single Ni atom on freestanding 1T-HfSe2 monolayer with two Se vacancies at nearest sites on opposite faces by RPBE on r2SCAN+rVV10 geometries (remark: not checked against measurements; the empty opening is metastable) → permeation barrier across the sheet, referenced to the landing site 1.08 eV